Simulation summary

We ran r2SCAN+rVV10 on tetragonal (P42/nmc) ZrO2 with Ge on 3.12% of the cation sites and Ce on 3.12% of the cation sites (stress-free, one quasi-random Zr30GeCeO64 cell) and found that its CN_eff(O) is 3.2 and its average bond distance of O to its bonded neighbors is 2.136 Å.

We ran transition-state theory on r2SCAN+rVV10 with PBEsol's prefactor on a Sn adatom on Zr(0001) (remark: this method missed its lab check on barriers; the slab's magnetism may be an artefact; only a scale, as the barrier is under 3 kT) and found that its surface-diffusion hop rate per path, lowest-barrier direction, 250 °C is 9e+10 s⁻¹ and its surface-diffusion hop rate per path, lowest-barrier direction, 400 °C is 1.7e+11 s⁻¹.

We ran rev-vdW-DF2 on an ordered monolayer of the carboxylic acid C12H24O3 (R-COOH → RCOO* + H*, R = 11-hydroxyundecyl, H* on a surface anion) on pristine (101) face of TiO2 in the anatase structure (5.17 molecules/nm², 2 per cell) (remark: this kind of calculation missed its lab check; such tilts were far too large) and found that its mean tilt angle θ of the tails relative to the surface normal is 30.5 degrees.

When the reaction N-H* + SiH2(NEt2)2 → N-SiH2(NEt2)* + HNEt2 (first ligand exchange) on α-cristobalite SiO2(101) slab with 4.9 surface NH2 sites per nm² (lateral cell size 1.63 nm²) is calculated with HSE06-D3(BJ)//r2SCAN+rVV10 (remark: r2SCAN+rVV10 missed its lab check on barriers; the surface is metastable, as it has a lower form), the activation energy from the adsorbed state is 1.43 eV, the ΔE‡ relative to separated reactants is 0.47 eV, the barrier for the reverse step from an intermediate is 1.51 eV and the maximum rise in energy from any state to a later one on the full reaction and desorption profile is 1.43 eV.

When a substitutional Si impurity at the Ga site next to a substitutional Fe impurity at the Ga site in wurtzite GaN (P6_3mc, no. 186) (charge 0, C1 symmetry, local vibrational mode: the highest of 8, mainly a stretch of N-Si) is calculated with DFT-r2SCAN, the ²⁸Si→³⁰Si isotope shift of the harmonic frequency for the defect's Si atom is -6.8 1/cm and the harmonic ¹⁴N → ¹⁵N isotope shift for an N atom 1.74 Å from the defect Si atom is -18.4 1/cm.

We ran PBEsol on HSE06 geometries on a substitutional Zr impurity at the In site next to a substitutional Mg impurity at the In site in bixbyite In2O3 (charge +1, spin 1/2, on the In site with 6 O at a mean 2.18 Å and the In site with 6 O at a mean 2.19 Å, about C1 symmetry, nucleus: Zr with 6 O at 2.05 to 2.20 Å, part of the defect, 4.98 Å from the atom with the most spin) and found that its ⁹¹Zr quadrupole coupling constant CQ is 33.2 MHz and its site spin magnetisation (Voronoi-cell integration) is 0.000 electrons.

We ran PBEsol on HSE06 geometries on substitutional Cr in diamond-cubic Ge (at the measured lattice, charge -1, spin 3/2, about C3v symmetry, nucleus: Ge with 4 Ge at 2.43 to 2.46 Å, 3.96 Å from the atom with the most spin, mean of 3 alike) (remark: may be spin-contaminated; sensitive to the k-mesh) and found that its site spin magnetisation (Voronoi-cell integration) is 0.001 electrons.

When one hydrogen atom on suspended defect-free monolayer 1H-WS2 is calculated with rev-vdW-DF2 on r2SCAN+rVV10 geometries (remark: r2SCAN+rVV10 missed the one such barrier measured; bonds of the sheet break open; partly strain, at r2SCAN+rVV10's lattice constant), the E(TS) − E(sheet) − E(free atom) for passage through the sheet is 0.36 eV and the energy relative to ½ H2 at the transition state for passing through is 2.78 eV.

When the recoil ejection of Mo from the surface of clean Mo(100) (6.766 eV of kinetic energy imparted along the outward normal to the outermost Mo, bound to the surface by 9 Mo–Mo bonds, 0.79 nm² supercell at 0 K, one MD run) is calculated with r2SCAN molecular dynamics, the atomic-sphere magnetic moment of the Mo at t = 167.36 fs is 4.50 Bohr magnetons, the atomic-sphere magnetic moment of the Mo at t = 209.36 fs is 4.54 Bohr magnetons and the atomic-sphere magnetic moment of the Mo at t = 269.36 fs is 4.56 Bohr magnetons.

We ran ωB97X-D3(BJ) on the reactant complex of the gas-phase ligand exchange Zr(CH3)2Cl2 + Al(CH3)3 → Zr(CH3)3Cl + Al(CH3)2Cl (singlet) and found that its entropy relative to the separated reactants at 298 K and 1 bar is -216.7 J/(mol K), its Zr–Al distance for the extra bond between the two reactants is 2.66 Å, its Zr–Al Mayer BO (additional inter-reactant bond) is 0.27, its Zr–C distance for the extra bond between the two reactants is 2.61 Å, its Zr–C Mayer BO (additional inter-reactant bond) is 0.36 and its C–Al distance for the extra bond between the two reactants is 2.02 Å.

We ran r2SCAN+rVV10 on the reaction Ge2H6(g) + H* → GeH3* + GeH4(g) (exchange with a surface group; the molecule's Ge atom gives one of its own H atoms to the leaving group, and takes the surface's) at a surface Sn atom next to Ge on H-covered Ge(001)-2×1 (2.56 nm² cell) and found that its ZPE(TS) − ZPE(adsorbed state) is -0.10 eV, its zero-point energy correction to the transition-state energy relative to the separated reactants is -0.07 eV and its zero-point vibrational energy (ZPVE) correction to the adsorption energy of the reactant before it reacts is 0.03 eV.

We ran r2SCAN+rVV10 on a Br atom (bonded to Si and Co of the surface; one of 2 alike) of reacted SiBr4 (split into Br2Si (on Co and Si) and 2 × Br (on Co and Si)) on bare CoSi2(111), ending in a Si-Co-Si trilayer (coverage 0.91 per nm²) (remark: other products may be lower) and found that its r(Br_ads–Si_surf) is 2.35 Å, its r(Br_ads–Co_surf) is 2.52 Å and its Δz above the uppermost heavy atom of the adsorbate-free surface is 1.8 Å.

When a Cu atom (in C5H7CuO2; bonded to 2 O, and to 3 Rh of the surface) of the adsorbed product of the step Cu(acac)2 → Cu(acac)* + acac* on clean Rh(111) (adsorbate coverage of 1.01 per nm²) is calculated with RPBE ΔSCF on r2SCAN+rVV10 geometries (remark: its lab check passed, but had no case like this; its calibration, in a metal, may not carry over; the product may have lower forms; less sure for a transition metal in a compound), the EB(Cu 2p3/2) (EF = 0, calibrated to one experimental line) is 931.57 eV.

We ran DFT-HSE06 on a C dangling bond (backed by three Si) with added S near the interface of SiO2 on the polar faces of 4H-SiC (0.9 Å into the 4H-SiC from interface 2, the C face, (000-1), of 4H-SiC against SiO2) (remark: one site in one model; shallow levels aren't counted; a lower structure may be missing; its depth differs with its charge) and found that its favored charge state with the Fermi energy at the 4H-SiC VBM is 1 e and its equilibrium charge state at EF = EC in 4H-SiC is -1 e.

We ran PBEsol on HSE06 geometries on Ge on Ga's site next to N on O's site in β-Ga2O3 (C2/m) (charge +1, spin 1/2, on the Ga site with 4 O at a mean 1.84 Å and the O site with 3 Ga at a mean 1.87 Å, about C1 symmetry, nucleus: Ga with 5 O at 1.94 to 2.09 Å and 1 N at 2.01 Å, 2.01 Å from the atom with the most spin) and found that its nuclear quadrupole coupling constant (NQCC) of gallium-69 is 15.1 MHz and its site spin magnetisation (Voronoi-cell integration) is -0.004 electrons.

We ran r2SCAN+rVV10//rev-vdW-DF2 on the reaction 3 Al(CH3CH(CH2)CH3)3(g) + Ni(CH2CHCH2)Cp(g) → NiAl(s) + Al(CH3CH(CH2)CH3)2Cp(g) + Al(CH3CH(CH2)CH3)2(CH2CHCH2)(g) + 5 CH3C(CH2)CH3(g) + 5/2 H2(g) (remark: this method missed its lab check, putting depositions too far uphill) and found that its reaction energy without zero-point or thermal corrections is 1.67 eV, its reaction free energy at 200 °C with each gas at 1 bar is -2.92 eV, its reaction free energy at 300 °C with each gas at 1 bar is -3.73 eV and its reaction free energy at 400 °C with each gas at 1 bar is -4.55 eV.

We ran r2SCAN+rVV10 on the reaction Si-O + HBr → Si-Br + H-O of one molecule with one Si-O bond in non-crystalline silicon oxycarbide containing 9 atom % C but no H (simulation cell Si42C10O64) (one bond selected for low ETS, r = 1.65 Å, θ(Si–O–Si) = 92°, nearest neighbors of attacked Si: 3 O and 1 C, of leaving O: 2 Si) (remark: this method missed its lab check on reaction energies; the glass is a bond-switching model) and found that its reaction Gibbs energy at 25 °C and 1 bar partial pressure of each gas is 0.29 eV, its reaction Gibbs energy at 400 °C and 1 bar partial pressure of each gas is 0.85 eV and its reaction Gibbs energy at 900 °C and 1 bar partial pressure of each gas is 1.55 eV.

When the Cu interstitial next to a substitutional Sc impurity at the Hf site in baddeleyite-type HfO2 (net magnetization 1 μB (q = -1), 0 μB (q = -2)) is calculated with HISS (remark: one charge is never the lowest (negative U); such barriers missed their lab check, and real ones can be far lower), the Eb,n (classical, CC diagram, q = -1 before capture) is 0.00 eV and the non-radiative electron-capture barrier by Marcus theory, starting from charge state -1 is 0.00 eV.

We ran LAK on r2SCAN geometries on Y-doped InAs (F-43m, 2.8×10²⁰ cm⁻³, 1.56% of In sites substituted) (periodically repeated neutral impurity, at the pure host's r2SCAN+rVV10 lattice constants, SOC not included) (remark: not checked against measurements) and found that its electron–dopant scattering potential (rms matrix element × cell volume) for states 0.45 Å⁻¹ apart and 1.25 eV from the band edge is 110 eV Å³.

When the reactant-side complex (gas-phase protolysis, B(CH3)3 + N2H4 → B(CH3)2(NHNH2) + CH4) (spin multiplicity 1) is calculated with ωB97X-D3(BJ), the B-C bond length (bond that breaks during the reaction) is 1.62 Å, the boron-carbon bond order from Mayer analysis for the bond that the reaction breaks is 1.18, the H-N bond length (bond that breaks during the reaction) is 1.02 Å, the hydrogen-nitrogen bond order from Mayer analysis for the bond that the reaction breaks is 0.97, the B–N distance (bond formed in the reaction) is 1.67 Å and the Mayer bond index of the B-N bond that the reaction creates is 0.76.

When the H interstitial next to a substitutional Cu impurity at the Ga site in cubic GaAs (net magnetization 1 μB (q = 0), 0 μB (q = -1)) is calculated with HSE06 + one-dimensional multiphonon theory (remark: from an extrapolated curve; near or past the s-wave limit, so it only shows fast capture; such values missed their lab check badly, and real capture can be far faster), the hole trapping cross-section at 300 K, direct multiphonon mechanism, trap charge -1 before capture is 1.5e-13 cm², the hole trapping cross-section at 150 K, direct multiphonon mechanism, trap charge -1 before capture is 1.2e-13 cm², the hole trapping cross-section at 450 K, direct multiphonon mechanism, trap charge -1 before capture is 1.5e-13 cm², the Cp (300 K, direct multiphonon capture, defect charge q = -1 before capture) is 2.3e-06 cm³/s and the Ea of the hole-capture cross-section σp(T) around 300 K (initial charge state q = -1) is 0.00 eV.

When the gas-phase dissociation CuCl(NMe3) → CuCl + NMe3 is calculated with CCSD(T)//ωB97X-D3(BJ) (remark: not checked against measurements), the bond dissociation energy (BDE) at 0 K is 2.20 eV.

When interstitial P in Pt (Fm-3m) (most stable site, P next to 6 Pt, P taken from PH3 with release of H2) is calculated with DFT-r2SCAN (remark: not checked against measurements; run without spin, though r2SCAN would give the crystal moments), the solution energy E_sol excluding zero-point energy is 0.52 eV and the ZPE-corrected solution energy is 0.36 eV.

When gaseous BCl(NEtMe) (name: chloro(ethylmethylamido)boron) is calculated with G0W0@ωB97X-D3(BJ)//ωB97X-D3(BJ) (remark: not checked against measurements), the electron binding energy of occupied level 19, numbered downward from the highest with degenerate levels taken together is 24.4 eV, the electron binding energy of occupied level 20, numbered downward from the highest with degenerate levels taken together is 25.3 eV and the electron binding energy of occupied level 21, numbered downward from the highest with degenerate levels taken together is 28.6 eV.